crystal; symmetry; method; enthalpy of formation [eV/atom]
CaBe(CO3)2; P-4; HSE06; -2.11
TlBiPd2O6; Cccm; r²SCAN+rVV10; -0.81
Li7N2Cl; R3m; r2SCAN; -0.73
CdZnS2; Pna21; r²SCAN+rVV10; -0.88